crystal & symmetry & theory & remark & magnetic moment [μB per atom] \\
\hline
ScWMo$_{2}$ & P4/nmm, #129 & r²SCAN & - & 0.0 \\
K$_{4}$NaInS$_{4}$ & I222, #23 & r2SCAN+rVV10 & - & 0.0 \\
Ba4Pt2Se & R-3m & r2SCAN+rVV10 & - & 0.0 \\
MgNi$_{2}$ & Fd$\bar{3}$m, #227 & r²SCAN & - & 0.2 \\
Hf$_{4}$TiTa$_{2}$C$_{6}$O$_{2}$ & P$\bar{3}$m1, #164 & r²SCAN & - & 0.0 \\
In$_{2}$Zr$_{6}$N$_{3}$S$_{6}$ & R$\bar{3}$, #148 & r²SCAN & - & 0.0 \\
Na$_{2}$PdPtIn & Cc, #9 & r2SCAN+rVV10 & - & 0.0 \\
LaGdAl2O6 & R32 & r²SCAN & the magnetic order is undecided & 0.7 \\
CsNb$_{30}$C$_{15}$O$_{6}$ & C2/m, #12 & r²SCAN & the magnetic order is undecided & 0.0 \\
Cu2MgSiSe4 & I-42m & r2SCAN+rVV10 & - & 0.0 \\
TaCN$_{3}$ & R$\bar{3}$c, #167 & r²SCAN & - & 0.0 \\
Tl$_{2}$Ca$_{2}$O$_{5}$ & Cmc2$_{1}$, #36 & HSE06 & - & 0.0 \\
Zr$_{3}$Sn & Cmcm, #63 & r²SCAN & - & 0.0 \\
Bi$_{4}$GeS$_{7}$ & P$\bar{3}$m1, #164 & HSE06+D3 & - & 0.0 \\
SiSe$_{2}$ (silicon diselenide) & P$\bar{3}$m1, #164 & r2SCAN+rVV10 & - & 0.0 \\
Ba$_{3}$Bi$_{2}$(PO$_{4}$)$_{4}$ & C2/c, #15 & HSE06 & - & 0.0 \\